First-principles data

PBEsol+DMFT run on MnRe3Ga4Si4 (space group I4mm) finished: largest local d moment surviving at long times in the paramagnet = 0.078 μ_B, maximum equal-time d-shell moment = 1.761 μ_B, quasiparticle mass enhancement = 1.093
PBEsol+DMFT run on CoNi3Te8 (space group R-3) finished: largest local d moment surviving at long times in the paramagnet = 0.157 μ_B, maximum equal-time d-shell moment = 1.361 μ_B, quasiparticle mass enhancement = 1.301
PBEsol+DMFT run on AlNb2B6 (space group P6/mmm) finished: largest local d moment surviving at long times in the paramagnet = 0.100 μ_B, maximum equal-time d-shell moment = 1.679 μ_B, quasiparticle mass enhancement = 1.056
PBEsol+DMFT run on TaRuAs (space group F-43m) finished: largest local d moment surviving at long times in the paramagnet = 0.000 μ_B, maximum equal-time d-shell moment = 1.452 μ_B
PBEsol+DMFT run on NbTiGeSi3 (space group C2) finished: largest local d moment surviving at long times in the paramagnet = 0.037 μ_B, maximum equal-time d-shell moment = 1.715 μ_B, quasiparticle mass enhancement = 1.078
PBEsol+DMFT run on arsenopyrite-type FeAsTe, uniaxially strained by -3% along [010] finished: largest local d moment surviving at long times in the paramagnet = 0.000 μ_B, maximum equal-time d-shell moment = 1.592 μ_B
PBEsol+DMFT run on ZrNb2ReS8 (space group P3m1) finished: largest local d moment surviving at long times in the paramagnet = 0.260 μ_B, maximum equal-time d-shell moment = 1.695 μ_B, quasiparticle mass enhancement = 1.140
PBEsol+DMFT run on WMoS4 (space group Cm) finished: largest local d moment surviving at long times in the paramagnet = 0.000 μ_B, maximum equal-time d-shell moment = 1.720 μ_B
PBEsol+DMFT run on TaNbAg (space group P4/nmm) finished: largest local d moment surviving at long times in the paramagnet = 0.000 μ_B, maximum equal-time d-shell moment = 1.718 μ_B, quasiparticle mass enhancement = 1.031
PBEsol+DMFT run on ZrTaMoSi6 (space group P2) finished: largest local d moment surviving at long times in the paramagnet = 0.016 μ_B, maximum equal-time d-shell moment = 1.719 μ_B, quasiparticle mass enhancement = 1.027
PBEsol+DMFT run on Mn3BiI3 (space group Pm) (remark: not the ground state) finished: largest local d moment surviving at long times in the paramagnet = 4.846 μ_B, maximum equal-time d-shell moment = 4.862 μ_B
PBEsol+DMFT run on 2H-MoTe2 (space group P63/mmc), (0001) in-plane biaxial strain of -2% finished: largest local d moment surviving at long times in the paramagnet = 0.000 μ_B, maximum equal-time d-shell moment = 1.776 μ_B
PBEsol+DMFT run on W5Mo3 (space group Im-3m), using the Ta5Mo3 cell parameters finished: largest local d moment surviving at long times in the paramagnet = 0.052 μ_B, maximum equal-time d-shell moment = 1.726 μ_B, quasiparticle mass enhancement = 1.049
PBEsol+DMFT run on CaCo2B2N (space group I4/mmm) finished: largest local d moment surviving at long times in the paramagnet = 0.289 μ_B, maximum equal-time d-shell moment = 1.425 μ_B, quasiparticle mass enhancement = 1.547
PBEsol+DMFT run on Sr2AuCoSi2 (space group P-4m2) (remark: not the ground state) finished: largest local d moment surviving at long times in the paramagnet = 0.797 μ_B, maximum equal-time d-shell moment = 1.533 μ_B, quasiparticle mass enhancement = 2.075
PBEsol+DMFT run on NiO (space group R-3m), -2.25% uniaxial strain along [11-20], other dimensions held finished: largest local d moment surviving at long times in the paramagnet = 1.872 μ_B, maximum equal-time d-shell moment = 1.904 μ_B